Calculated properties

compound; system; method; remark; result
CH₂ adsorbed on Mo(110) already carrying 4.5 N(CH₃)₂ adsorbates per square nanometre; lateral cell area: 1.12 nm²; RPBE//rev-vdW-DF2; "the same calculation in rev-vdW-DF2 missed its lab check on clean surfaces; the layer rearranges into a higher form than its reference, and a lower one may exist"; "ΔEf [CH₄(g)/H₂(g) reference] 1.28 eV; ΔE_ads relative to the clean surface (positive = weaker adsorption) 0.57 eV"
CH₂OH adsorbed on Ir(111) already carrying 3.9 CO adsorbates per square nanometre; lateral cell area: 1.03 nm²; RPBE//rev-vdW-DF2; the same calculation in rev-vdW-DF2 missed its lab check on clean surfaces; "E_form (ref. CH₄(g), H₂O(g), H₂(g)) 1.93 eV; ΔE_ads relative to the clean surface (positive = weaker adsorption) 0.32 eV"
F on O's site in amorphous In-Ga oxide (In:Ga = 2:1); at an O site originally bonded to Ga at 1.87 Å, Ga at 1.89 Å, In at 2.41 Å, In at 2.47 Å, Fermi level at the conduction band minimum, against ½F2 and ½O2; DFT-r2SCAN; "a learned potential made the glass; not checked against measurements; one site in one model; includes a lasting rearrangement of the glass"; energy required to form the defect in charge state +1 -0.57 eV
SiH on Co/Si-terminated CoSi₂(110); -; RPBE//rev-vdW-DF2; the same calculation in rev-vdW-DF2 missed its lab check; ΔEf [SiH₄(g)/H₂(g) reference] -0.63 eV